Computed values

Q: What does r2SCAN meta-GGA give for SnSi8C [Cm]?
A: The mean nearest-neighbour distance of Si is 2.251 Å.

Task: estimate the r2SCAN meta-GGA result for SnSiGe2C [Cm].
Answer: mean nearest-neighbour distance of Si 2.343 Å and mean nearest-neighbour distance of Ge 2.127 Å

Q: What does DFT (PBEsol) give for In4SiGeS2Te4 [Amm2]?
A: The mean nearest-neighbour distance of Si is 2.307 Å.